{"compound": "LaNb2O6(010) surface", "space_group": "C2/m", "system": "8.1-Å-thick slab", "method": "DFT-HSE06", "remark": "doubtful: it includes the strain energy of another functional's geometry", "specific surface energy [J m⁻²]": 0.77}
{"compound": "Zr5AgIn4(101) surface", "space_group": "P4/mmm", "system": "9.2-Å-thick slab", "method": "r²SCAN+rVV10", "specific surface energy [J m⁻²]": 1.89}
{"compound": "Ni3AuBi8", "space_group": "R-3", "system": "(0001) surface, 11.2 Å film", "method": "HISS", "remark": "doubtful: it includes the strain energy of another functional's geometry", "specific surface energy [J m⁻²]": 0.81}
{"compound": "Pb3SeTe2(100) surface", "space_group": "Pmmn", "system": "6.7-Å-thick slab", "method": "DFT-r2SCAN", "specific surface energy [J m⁻²]": 0.52}
{"compound": "Cd2HgZn2Se5(11-20) surface", "space_group": "R3m", "system": "4.2-Å-thick slab", "method": "MACE-MPA-0 (machine-learned potential)", "specific surface energy [J m⁻²]": 0.17}
{"compound": "Cs2GeF2Cl4", "space_group": "I4/mmm", "system": "(100) surface, 14.0 Å film", "method": "DFT (LDA)", "remark": "doubtful: it includes the strain energy of another functional's geometry", "specific surface energy [J m⁻²]": 0.13}
{"compound": "Ca3Ag2F8(001) surface", "space_group": "P2/m", "system": "9.6-Å-thick slab", "method": "DFT (LDA)", "remark": "doubtful: it includes the strain energy of another functional's geometry", "specific surface energy [J m⁻²]": 0.54}
{"compound": "Sc3RhNi2(110) surface", "space_group": "P4/mmm", "system": "6.6-Å-thick slab", "method": "r²SCAN+rVV10", "specific surface energy [J m⁻²]": 1.78}